Simulation summary

| Crystal | System | Theory | Remark | Result |
|---|---|---|---|---|
| MeCp/Rh(211) adlayer | 1.07 nm² cell | r2SCAN+rVV10//rev-vdW-DF2 | not checked against measurements; a forced packing, past saturation; the slab's lower magnetic state isn't used | average formation energy per adsorbed species at 3.7 per square nanometre, relative to CH4 and H2 in the gas phase 5.53 eV; average formation energy per adsorbed species at 4.7 per square nanometre, relative to CH4 and H2 in the gas phase 6.26 eV; average formation energy per adsorbed species at 5.6 per square nanometre, relative to CH4 and H2 in the gas phase 6.70 eV |
| adlayer of Cp on Si-terminated C54-TiSi2(111) | 1.82 nm² cell | optB88-vdW//rev-vdW-DF2 | not checked against measurements; lies above a mixture of thinner and denser layers in rev-vdW-DF2 | average formation energy per adsorbed species at 2.8 per square nanometre, relative to CH4 and H2 in the gas phase 5.50 eV |
| an adlayer of CH2CHCH2 on Ni/Si-terminated NiSi(111) | 1.16 nm² cell | RPBE//rev-vdW-DF2 | not checked against measurements; the surface itself rearranges | average formation energy per adsorbed species at 6.0 per square nanometre, relative to CH4 and H2 in the gas phase 3.91 eV; average formation energy per adsorbed species at 6.9 per square nanometre, relative to CH4 and H2 in the gas phase 4.18 eV |
| Si-terminated TaSi2(10-12) with additional Si adatoms on top | 1.53 nm² cell | r2SCAN+rVV10//rev-vdW-DF2 | not checked against measurements; the surface itself rearranges | average formation energy per adsorbed species at 11.8 per square nanometre, relative to SiH4 and H2 in the gas phase -0.11 eV |
| N adlayer on the Ir(211) surface | 1.09 nm² cell | r2SCAN+rVV10//rev-vdW-DF2 | the surface itself rearranges | E_f per adsorbate at 11.0 nm⁻² (average, referenced to N2(g)) 0.15 eV; E_f per adsorbate at 13.7 nm⁻² (average, referenced to N2(g)) 0.46 eV; E_f per adsorbate at 16.4 nm⁻² (average, referenced to N2(g)) 0.71 eV; E_f per adsorbate at 17.4 nm⁻² (average, referenced to N2(g)) 0.77 eV |
| NH2 adsorbed on IrSi(011) with Si termination (axes b < a < c) | 1.57 nm² cell | RPBE//rev-vdW-DF2 | not checked against measurements | average formation energy per adsorbed species at 0.6 per square nanometre, relative to NH3 and H2 in the gas phase -0.58 eV; average formation energy per adsorbed species at 2.5 per square nanometre, relative to NH3 and H2 in the gas phase -0.49 eV; average formation energy per adsorbed species at 5.1 per square nanometre, relative to NH3 and H2 in the gas phase -0.48 eV |
| N(CH3)2 adsorbed on Co/Si-terminated CoSi(100) | 1.17 nm² cell | r2SCAN+rVV10//rev-vdW-DF2 | not checked against measurements; the slab's lower magnetic state isn't used | ΔEf per adsorbate at θ = 0.9 nm⁻² (ref. CH4(g), NH3(g), H2(g)) 0.90 eV; ΔEf per adsorbate at θ = 1.7 nm⁻² (ref. CH4(g), NH3(g), H2(g)) 0.91 eV; ΔEf per adsorbate at θ = 2.6 nm⁻² (ref. CH4(g), NH3(g), H2(g)) 0.98 eV; ΔEf per adsorbate at θ = 3.4 nm⁻² (ref. CH4(g), NH3(g), H2(g)) 1.03 eV; ΔEf per adsorbate at θ = 4.3 nm⁻² (ref. CH4(g), NH3(g), H2(g)) 1.14 eV; ΔEf per adsorbate at θ = 5.1 nm⁻² (ref. CH4(g), NH3(g), H2(g)) 1.41 eV |
| an adlayer of atomic Mo on Si-terminated tetragonal MoSi2(112) | 1.24 nm² cell | r2SCAN+rVV10//rev-vdW-DF2 | not checked against measurements; at best metastable in rev-vdW-DF2; lies above a mixture of thinner and denser layers in rev-vdW-DF2; may be far too high, as forms that rebuild the surface were set aside | integral formation energy per adsorbate at 11.3 nm⁻², Mo(s) reference 0.68 eV |
| layer of adsorbed NH2 on silicon-terminated NbSi2 (10-12) | 1.53 nm² cell | rev-vdW-DF2 | not checked against measurements; the surface itself rearranges | average formation energy per adsorbed species at 7.8 per square nanometre, relative to NH3 and H2 in the gas phase -0.78 eV; average formation energy per adsorbed species at 9.8 per square nanometre, relative to NH3 and H2 in the gas phase -0.65 eV; average formation energy per adsorbed species at 11.7 per square nanometre, relative to NH3 and H2 in the gas phase -0.50 eV; average formation energy per adsorbed species at 13.7 per square nanometre, relative to NH3 and H2 in the gas phase -0.40 eV |
| Cp overlayer on the mixed Al/Ni-terminated (110) face of NiAl | 0.94 nm² cell | r2SCAN+rVV10//rev-vdW-DF2 | not checked against measurements; a forced packing, past saturation | average formation energy per adsorbed species at 6.4 per square nanometre, relative to CH4 and H2 in the gas phase 7.61 eV |
| adsorbed OH on the (111) surface of molybdenum | 1.2 nm² cell | RPBE//rev-vdW-DF2 | - | average formation energy per adsorbed species at 0.8 per square nanometre, relative to H2O and H2 in the gas phase -0.88 eV; average formation energy per adsorbed species at 3.3 per square nanometre, relative to H2O and H2 in the gas phase -1.02 eV; average formation energy per adsorbed species at 5.8 per square nanometre, relative to H2O and H2 in the gas phase -0.97 eV; average formation energy per adsorbed species at 7.5 per square nanometre, relative to H2O and H2 in the gas phase -0.99 eV; average formation energy per adsorbed species at 9.2 per square nanometre, relative to H2O and H2 in the gas phase -0.92 eV; average formation energy per adsorbed species at 11.6 per square nanometre, relative to H2O and H2 in the gas phase -0.71 eV |
| Ru(10-11) bearing an acac adlayer | 1.59 nm² cell, acac: acetylacetonate | r2SCAN+rVV10//rev-vdW-DF2 | not checked against measurements | ΔEf per adsorbate at θ = 0.6 nm⁻² (ref. CH4(g), H2O(g), H2(g)) 3.19 eV; ΔEf per adsorbate at θ = 1.3 nm⁻² (ref. CH4(g), H2O(g), H2(g)) 3.22 eV; ΔEf per adsorbate at θ = 1.9 nm⁻² (ref. CH4(g), H2O(g), H2(g)) 3.24 eV; ΔEf per adsorbate at θ = 2.5 nm⁻² (ref. CH4(g), H2O(g), H2(g)) 3.60 eV; ΔEf per adsorbate at θ = 3.2 nm⁻² (ref. CH4(g), H2O(g), H2(g)) 3.96 eV; ΔEf per adsorbate at θ = 3.8 nm⁻² (ref. CH4(g), H2O(g), H2(g)) 4.39 eV |
| layer of adsorbed CH3O on silicon-terminated Mo3Si (110) | 1.35 nm² cell | RPBE//rev-vdW-DF2 | not checked against measurements; the surface itself rearranges; at best metastable in rev-vdW-DF2 | ΔEf per adsorbate at θ = 12.6 nm⁻² (ref. CH4(g), H2O(g), H2(g)) 1.93 eV |
| an adlayer of OH on Ni-terminated δ-Ni2Si(100) (axes b < a < c) | 1.05 nm² cell | RPBE//rev-vdW-DF2 | not checked against measurements; the surface itself rearranges | average formation energy per adsorbed species at 7.6 per square nanometre, relative to H2O and H2 in the gas phase -0.11 eV; average formation energy per adsorbed species at 9.6 per square nanometre, relative to H2O and H2 in the gas phase -0.03 eV; average formation energy per adsorbed species at 11.5 per square nanometre, relative to H2O and H2 in the gas phase 0.05 eV; average formation energy per adsorbed species at 13.4 per square nanometre, relative to H2O and H2 in the gas phase 0.28 eV |
| Si-terminated RhSi(011) surface (MnP type, axes b < a < c) with adsorbed I atoms | 1.58 nm² cell | rev-vdW-DF2 | not checked against measurements; lies above a mixture of thinner and denser layers in rev-vdW-DF2 | E_f per adsorbate at 8.2 nm⁻² (average, referenced to I2(g)) -1.19 eV; E_f per adsorbate at 8.8 nm⁻² (average, referenced to I2(g)) -1.12 eV |
| an adlayer of atomic F on Al/Rh-terminated RhAl(110) | 1.01 nm² cell | rev-vdW-DF2 | not checked against measurements; the surface itself rearranges; may be far too high, as forms that rebuild the surface were set aside | E_f per adsorbate at 11.9 nm⁻² (average, referenced to F2(g)) -3.54 eV |
| NH adsorbed on PtSi(011) with Si termination (axes b < a < c) | 1.58 nm² cell | rev-vdW-DF2 | not checked against measurements; the surface itself rearranges; at best metastable in rev-vdW-DF2; lies above a mixture of thinner and denser layers in rev-vdW-DF2; may be far too high, as forms that rebuild the surface were set aside | average formation energy per adsorbed species at 12.7 per square nanometre, relative to NH3 and H2 in the gas phase 0.46 eV |
| SiH3 overlayer on CsCl-structured RuSi(110) with both Ru and Si exposed | 0.97 nm² cell | optB88-vdW//rev-vdW-DF2 | not checked against measurements; the surface itself rearranges | average formation energy per adsorbed species at 7.2 per square nanometre, relative to SiH4 and H2 in the gas phase -0.72 eV; average formation energy per adsorbed species at 8.2 per square nanometre, relative to SiH4 and H2 in the gas phase -0.41 eV |
| I/γ-TiAl(110) (Al-terminated) | 1.37 nm² cell | rev-vdW-DF2 | not checked against measurements; the surface itself rearranges; at best metastable in rev-vdW-DF2; lies above a mixture of thinner and denser layers in rev-vdW-DF2 | E_f per adsorbate at 5.8 nm⁻² (average, referenced to I2(g)) -1.47 eV |
| an adlayer of CHC on Sc/Si-terminated ScSi(010) (axes c < a < b) | 1.16 nm² cell | RPBE//rev-vdW-DF2 | not checked against measurements | average formation energy per adsorbed species at 0.9 per square nanometre, relative to CH4 and H2 in the gas phase 3.53 eV; average formation energy per adsorbed species at 1.7 per square nanometre, relative to CH4 and H2 in the gas phase 3.50 eV; average formation energy per adsorbed species at 2.6 per square nanometre, relative to CH4 and H2 in the gas phase 3.60 eV; average formation energy per adsorbed species at 4.3 per square nanometre, relative to CH4 and H2 in the gas phase 3.75 eV; average formation energy per adsorbed species at 5.2 per square nanometre, relative to CH4 and H2 in the gas phase 3.81 eV; average formation energy per adsorbed species at 6.0 per square nanometre, relative to CH4 and H2 in the gas phase 3.86 eV |
| adlayer of CuCp on Cu(111) | 1.41 nm² cell | rev-vdW-DF2 | not checked against measurements | mean reaction energy per adsorbate for forming the adlayer from Cu(s), CH4(g) and H2(g), at 0.7 nm⁻² 5.84 eV; mean reaction energy per adsorbate for forming the adlayer from Cu(s), CH4(g) and H2(g), at 1.4 nm⁻² 5.75 eV; mean reaction energy per adsorbate for forming the adlayer from Cu(s), CH4(g) and H2(g), at 2.1 nm⁻² 5.73 eV; mean reaction energy per adsorbate for forming the adlayer from Cu(s), CH4(g) and H2(g), at 2.8 nm⁻² 5.73 eV; mean reaction energy per adsorbate for forming the adlayer from Cu(s), CH4(g) and H2(g), at 3.5 nm⁻² 5.85 eV; mean reaction energy per adsorbate for forming the adlayer from Cu(s), CH4(g) and H2(g), at 5.0 nm⁻² 6.07 eV |
| O adlayer on the Ni(111) surface | 0.85 nm² cell | RPBE//rev-vdW-DF2 | not checked against measurements; a forced packing, past saturation | E_f per adsorbate at 18.9 nm⁻² (average, referenced to O2(g)) -0.41 eV |
| CH3O* adlayer on TiSi(210) (Si termination, b < c < a) | 0.97 nm² cell | RPBE//rev-vdW-DF2 | not checked against measurements | ΔEf per adsorbate at θ = 9.2 nm⁻² (ref. CH4(g), H2O(g), H2(g)) 1.23 eV; ΔEf per adsorbate at θ = 10.3 nm⁻² (ref. CH4(g), H2O(g), H2(g)) 1.44 eV |
| C2H5/θ-CuAl2(001), Al-terminated surface | 1.46 nm² cell | RPBE//rev-vdW-DF2 | not checked against measurements | average formation energy per adsorbed species at 0.7 per square nanometre, relative to CH4 and H2 in the gas phase 1.36 eV; average formation energy per adsorbed species at 1.4 per square nanometre, relative to CH4 and H2 in the gas phase 1.34 eV; average formation energy per adsorbed species at 2.7 per square nanometre, relative to CH4 and H2 in the gas phase 1.37 eV |
| F/Al3Ti(110) adlayer system with atomic F on the Al termination | 1.4 nm² cell | RPBE//rev-vdW-DF2 | not checked against measurements; the surface itself rearranges; lies above a mixture of thinner and denser layers in rev-vdW-DF2 | E_f per adsorbate at 6.4 nm⁻² (average, referenced to F2(g)) -4.04 eV; E_f per adsorbate at 8.6 nm⁻² (average, referenced to F2(g)) -4.05 eV; E_f per adsorbate at 10.7 nm⁻² (average, referenced to F2(g)) -4.07 eV |
| Cl/Al3Ta(110) adlayer system with atomic Cl on the Al termination | 1.4 nm² cell | RPBE//rev-vdW-DF2 | not checked against measurements; the surface itself rearranges; may be far too high, as forms that rebuild the surface were set aside | E_f per adsorbate at 12.9 nm⁻² (average, referenced to Cl2(g)) -1.26 eV |
| H/Mo5Si3(110) adlayer system with atomic H on the Si termination | 1.01 nm² cell | r2SCAN+rVV10//rev-vdW-DF2 | not checked against measurements | E_f per adsorbate at 13.9 nm⁻² (average, referenced to H2(g)) -0.23 eV; E_f per adsorbate at 15.9 nm⁻² (average, referenced to H2(g)) -0.19 eV; E_f per adsorbate at 19.9 nm⁻² (average, referenced to H2(g)) -0.12 eV; E_f per adsorbate at 23.9 nm⁻² (average, referenced to H2(g)) -0.04 eV |
| SiH3 adsorbed on Co/Si-terminated CoSi2(110) | 1.21 nm² cell | r2SCAN+rVV10//rev-vdW-DF2 | not checked against measurements | average formation energy per adsorbed species at 0.8 per square nanometre, relative to SiH4 and H2 in the gas phase -1.23 eV; average formation energy per adsorbed species at 2.5 per square nanometre, relative to SiH4 and H2 in the gas phase -1.26 eV; average formation energy per adsorbed species at 3.3 per square nanometre, relative to SiH4 and H2 in the gas phase -1.27 eV; average formation energy per adsorbed species at 4.1 per square nanometre, relative to SiH4 and H2 in the gas phase -1.29 eV; average formation energy per adsorbed species at 4.9 per square nanometre, relative to SiH4 and H2 in the gas phase -1.31 eV; average formation energy per adsorbed species at 5.8 per square nanometre, relative to SiH4 and H2 in the gas phase -1.10 eV |
| CHC adlayer/ε-TaN(10-11) (N-terminated) | 1.12 nm² cell | r2SCAN+rVV10//rev-vdW-DF2 | not checked against measurements; the surface itself rearranges; at best metastable in rev-vdW-DF2; lies above a mixture of thinner and denser layers in rev-vdW-DF2 | average formation energy per adsorbed species at 8.0 per square nanometre, relative to CH4 and H2 in the gas phase 3.57 eV |
| atomic C overlayer on the Al-Ir co-terminated (110) face of IrAl | 1.02 nm² cell | RPBE//rev-vdW-DF2 | not checked against measurements; the surface itself rearranges; at best metastable in rev-vdW-DF2; may be far too high, as forms that rebuild the surface were set aside | average formation energy per adsorbed species at 9.8 per square nanometre, relative to CH4 and H2 in the gas phase 3.46 eV |
| F adlayer on the Co(0001) surface | 0.85 nm² cell | rev-vdW-DF2 | not checked against measurements | E_f per adsorbate at 1.2 nm⁻² (average, referenced to F2(g)) -3.17 eV; E_f per adsorbate at 4.7 nm⁻² (average, referenced to F2(g)) -3.20 eV; E_f per adsorbate at 7.1 nm⁻² (average, referenced to F2(g)) -3.18 eV; E_f per adsorbate at 9.4 nm⁻² (average, referenced to F2(g)) -3.13 eV; E_f per adsorbate at 11.8 nm⁻² (average, referenced to F2(g)) -3.05 eV; E_f per adsorbate at 14.1 nm⁻² (average, referenced to F2(g)) -2.96 eV |
| Cp overlayer on the mixed N/Ti-terminated (100) face of TiN | 1.07 nm² cell | r2SCAN+rVV10//rev-vdW-DF2 | not checked against measurements | average formation energy per adsorbed species at 0.9 per square nanometre, relative to CH4 and H2 in the gas phase 5.31 eV; average formation energy per adsorbed species at 1.9 per square nanometre, relative to CH4 and H2 in the gas phase 5.29 eV; average formation energy per adsorbed species at 2.8 per square nanometre, relative to CH4 and H2 in the gas phase 5.27 eV; average formation energy per adsorbed species at 3.7 per square nanometre, relative to CH4 and H2 in the gas phase 5.66 eV |